Simulation summary

We ran HSE06 on the (11-20) surface of CdZnS2 [R3m] (t_film = 3.9 Å) and found that its computed lowest direct band-gap energy E_dir is 3.603 eV.

We ran HSE06+D4 on the (11-20) surface of Hg4ZnS5 [R3m] (6.2 Å film) and found that its computed band gap is 1.90 eV.

When a sheet of Cu2WS2Se2 [Fmm2] (1 layer) is calculated with PBE+D3(BJ) (remark: doubtful), the electron affinity (EA) is 4.11 eV.

When the (100) surface of B-type Y2O3 (t_film = 4.5 Å) is calculated with PBEsol, the electron affinity (EA) is 1.93 eV. Experiment gives Y2O3 (Ia-3) an electron affinity of 1.84 eV.

We ran HSE06@PBE on Cs3RbPd2Bi2As2 [Amm2] and found that its computed band gap is 1.07 eV.

When the (100) surface of V3B2 [P4/mbm] (t_film = 5.7 Å) is calculated with LDA, the E_vac − E_F is 4.45 eV.

When HfWC [P3m1] is calculated with PBEsol, the formation energy from the elements is -0.45 eV atom⁻¹.

We ran PBE on SnGe5N8 [Pm] (remark: doubtful) and found that its directional harmonic mean hole mass ⟨1/m_h*⟩⁻¹ is 5.001 m0.